Calculations on P-4m2 AlInAs2(100) [zincblende (110)] on R-3m Ba3V2O8(0001) with r²SCAN+rVV10 with HSE06 band edges yield a VBO (AlInAs₂ relative to Ba₃V₂O₈) of 0.759 eV and a CBO (AlInAs₂ relative to Ba₃V₂O₈) of -3.18 eV.

Calculations on the sodium (100)/neodymium antimonide (100) interface with r²SCAN+rVV10 yield a work of separation W_sep of 0.617 J/m^2, a minimum atom–atom distance between film and substrate of 3.07 angstrom and a contact potential difference Φ(Na) − Φ(NdSb) of -1.27 eV.